Computed values

KTl2Rh3F12 in R-3m | DFT (r2SCAN) | average volume per atom: 16 A^3/atom
monoclinic Ir2Zn3 in C2/m, No. 12 | DFT (r2SCAN) | DOS at E_F with SOC: 0.44 per eV per atom | cohesion energy calculated with SO coupling: 3.62 eV atom⁻¹
monoclinic Sm2RuGe2 in C2/m, No. 12 | DFT (r2SCAN) | shear modulus: 49.6 GPa | Young modulus: 127 GPa | Poisson ratio (ν): 0.27 | ρ_calc: 8.40 g/cc | bulk modulus −V(∂P/∂V): 92.8 GPa | A^U: 0.35
Ca2ZnAsN in P21/m | r²SCAN shifted to the HSE06 gap | theoretical absorption threshold measured from the band-gap energy: 0.41 eV | lowest photon energy with direct absorption coefficient α_dir ≥ 10 μm⁻¹: 2.78 eV | α_dir(589 nm): 1.6 per μm | ideal solar cell efficiency for a 0.5 μm thick absorber with direct absorption only: 19.0 %
orthorhombic Ba3Pb2(BO3)3Br in C2221, No. 20 | r²SCAN shifted to the HSE06 gap | lowest photon energy with direct absorption coefficient α_dir ≥ 1 μm⁻¹: 4.48 eV | theoretical absorption threshold measured from the band-gap energy: 0.22 eV | lowest photon energy with direct absorption coefficient α_dir ≥ 10 μm⁻¹: 4.71 eV | α_dir(589 nm): 0.00 per μm | ideal solar cell efficiency for a 0.5 μm thick absorber with direct absorption only: 0.0 %
Sm3Rh2 in R-3 | DFT (r2SCAN) | principal EFG component V_zz at the Rh site: -7.39 ×10²¹ V/m² | Rh quadrupolar asymmetry parameter η_Q: 0.74
orthorhombic Co4Ni3 in Immm, No. 71 | DFT (r2SCAN) | real dielectric function ε_1(633 nm): -8.5 | imaginary part of the dielectric function at 633 nm: 21
C13H14N2O2S in P21 | r²SCAN+rVV10 | nearest-neighbour C–H distance: 1.08 Å | d_NN(C–C): 1.33 Å | nearest-neighbour C–N distance: 1.33 Å | d_NN(N–N): 1.36 Å | nearest-neighbour O–S distance: 1.45 Å
orthorhombic Rb2AgBrF8 in Immm, No. 71 | DFT (r2SCAN) | average net Bader charge per Rb atom: 0.93 e | average net Bader charge per Ag atom: 1.52 e | average net Bader charge per Br atom: 1.53 e | average net Bader charge per F atom: -0.61 e
hexagonal CaY2Mg6 in P6/mmm, No. 191 | DFT (r2SCAN) | plasma energy: 4.00 eV | square root of the mean-square Fermi velocity: 4.51 ×10⁵ m/s | ρ_0 × λ: 15.5 ×10⁻¹⁶ Ω m² | lowest plasma frequency ω_p: 3.56 eV | plasma frequency along the direction where it is highest: 4.76 eV | electrical resistivity times electron mean free path (ρ·λ) for transport along the best axis: 10.6 ×10⁻¹⁶ Ω m²
monoclinic BaCe(PO4)2 in C2, No. 5 | DFT (r2SCAN) | average volume per atom: 14 A^3/atom
tetragonal MoIrGa in I4mm, No. 107 | DFT (r2SCAN) | Bader volume averaged over Mo sites: 14.0 Å^3 | Bader volume averaged over Ir sites: 17.4 Å^3 | Bader volume averaged over Ga sites: 12.1 Å^3
triclinic Ni8PdP2 in P-1, No. 2 | DFT (r2SCAN) | net magnetic moment μ: 0.0 Bohr magnetons per atom
triclinic LiFeBO3 in P1, No. 1 | hybrid DFT (HSE06) | theoretical direct band gap: 3.39 eV
orthorhombic GaVO4 in Cmcm, No. 63 | DFT (r2SCAN) | elastic constant C44: 74.4 GPa | elastic constant C55: 56.6 GPa | elastic constant C66: 60.6 GPa
Y3CBi in P4/mbm | DFT (r2SCAN) | ε_2 at 0.5 eV excluding the intraband (Drude) term: 30 | ε_2 at 0.75 eV excluding the intraband (Drude) term: 29 | ε_2 at 1 eV excluding the intraband (Drude) term: 21 | ε_2 at 1.25 eV excluding the intraband (Drude) term: 21 | ε_2 at 1.5 eV excluding the intraband (Drude) term: 14 | ε_2 at 2 eV excluding the intraband (Drude) term: 7.5
orthorhombic Zr6CuZn5 in Immm, No. 71 | DFT (r2SCAN) | N(E_F): 0.58 per eV per atom
MnCo2NiN in P4/mmm | DFT (r2SCAN) | lightness in the CIE L*a*b* color space: 78 | CIE a*: -1 | CIELAB b* (+ yellow, − blue): 3 | CIELAB chroma C*: 3
orthorhombic HfZrAu6 in Pmm2, No. 25 | DFT (r2SCAN) | ΔH_f: -0.5 eV atom⁻¹
orthorhombic LiMoSiO4 in Cmcm, No. 63 | r²SCAN+U | energy separation to the next valence band of the same spin: 0.02 eV
hexagonal V4GaAsN2 in P-6m2, No. 187 | DFT (r2SCAN) | shear modulus: 96.7 GPa | Young modulus: 240 GPa | Poisson ratio (ν): 0.24 | ρ_calc: 6.60 g/cc | bulk modulus −V(∂P/∂V): 153 GPa | A^U: 0.13
orthorhombic LaPdSn3 in Cmmm, No. 65 | DFT (r2SCAN) | principal EFG component V_zz at the La site: -2.44 ×10²¹ V/m² | La quadrupolar asymmetry parameter η_Q: 0.73 | unsigned quadrupole coupling constant (QCC) of La: 12.2 MHz | highest ν_NQR(La): 2.46 MHz | principal EFG component V_zz at the Pd site: -3.43 ×10²¹ V/m² | Pd quadrupolar asymmetry parameter η_Q: 0.20
tetragonal Sr2Pd4PtGe3 in P-4m2, No. 115 | DFT (r2SCAN) | C_abs/V of a small sphere in water (400–700 nm): 30 μm²/μm³ | C_abs/V of a small sphere in water (700–1350 nm): 6.0 μm²/μm³
monoclinic Eu4CmO(BO3)3 in Cm, No. 8 | DFT (r2SCAN) | total magnetic moment: 21 μB per formula unit | spontaneous magnetization: 0.96 T
trigonal Rb3Ag2CaBr9 in P-3m1, No. 164 | r²SCAN+rVV10 | unscreened free-carrier plasma energy ħω_p: 1.02 eV | lowest principal unscreened plasma frequency: 0.67 eV | lowest plasmon energy: 1.50 eV | transparency window width above the plasmon energy: 0.00 eV | fraction of incident sunlight absorbed by an opaque specimen: 76 % | visible transmittance T_vis at a film thickness of 10 nm: 86 %
orthorhombic Y2HfO5 in Cmcm, No. 63 | DFT (r2SCAN) | principal EFG component V_zz at the Y site: 6.11 ×10²¹ V/m² | Y quadrupolar asymmetry parameter η_Q: 0.45 | principal EFG component V_zz at the Hf site: 20.4 ×10²¹ V/m² | Hf quadrupolar asymmetry parameter η_Q: 0.99 | unsigned quadrupole coupling constant (QCC) of Hf: 1666 MHz | highest ν_NQR(Hf): 319 MHz
monoclinic Bi2CdS4 in C2/m, No. 12 | r²SCAN+rVV10 | electron mass parallel to the b-axis: 0.18 m0 | conduction-band effective mass at 2° from the c axis: 0.32 m0 | effective mass of conduction electrons along a direction inclined 2° to the reciprocal lattice vector a*: 0.85 m0
tetragonal LiCuIn2Se4 in I-4, No. 82 | r²SCAN+rVV10 | band center ε_4p − E_VBM of occupied Se states: -2.95 eV
tetragonal La3YCu4 in P4/mmm, No. 123 | DFT (r2SCAN) | nearest-neighbour Y–Cu distance: 2.98 Å | nearest-neighbour La–Cu distance: 3.14 Å
HfZrSi2 in Pmn21 | DFT (r2SCAN) | plasma energy: 2.82 eV | square root of the mean-square Fermi velocity: 5.08 ×10⁵ m/s | ρ_0 × λ: 32.6 ×10⁻¹⁶ Ω m² | lowest plasma frequency ω_p: 2.79 eV | plasma frequency along the direction where it is highest: 2.86 eV | electrical resistivity times electron mean free path (ρ·λ) for transport along the best axis: 30.5 ×10⁻¹⁶ Ω m²
TlPbYBr6 in P-31c | r²SCAN+rVV10 | density of states effective mass for electrons: 5.2 m0 | effective density of states for electrons at T = 300 K: 3e+20 cm⁻³ | splitting between the lowest and second-lowest conduction bands: 0.00 eV | hole effective mass m_h*: 1.1 m0 | density-of-states mass m_d* for holes: 1.0 m0 | N_V (300 K): 2.7e+19 cm⁻³
orthorhombic VCrRhIr in Pmmm, No. 47 | DFT (r2SCAN) | V 3d electron count per atom (filled states): 3.8 | E_F-referenced center of mass of the occupied V 3d partial DOS: -2.31 eV | Cr 3d electron count per atom (filled states): 4.9 | E_F-referenced center of mass of the occupied Cr 3d partial DOS: -2.28 eV | Rh 4d electron count per atom (filled states): 8.2 | E_F-referenced center of mass of the occupied Rh 4d partial DOS: -3.28 eV